We ran r²SCAN ΔSCF on an In atom (neighbours O at 2.02, 2.03, 2.04 and 2.06 Å; nearest metal In at 3.14 Å; 2.27 Å from the defect) at an O vacancy (charge +2; the missing O was bonded to 2 In, 1 Ga and 1 Zn; nearest metals In at 2.3 Å, Zn at 2.5 Å, In at 3.0 Å, Ga at 3.3 Å and Ga at 3.4 Å) in a-InGaZnO4 cooled at a rate of 270 × 10¹² K/s (remark: not checked against measurements; a learned potential made the glass; includes a lasting rearrangement of the glass; without the cell's charged background, about 0.2 eV higher per unit of positive charge) and found that its In 3d core-level binding energy shift relative to the In average in the defect-free film is 0.63 eV.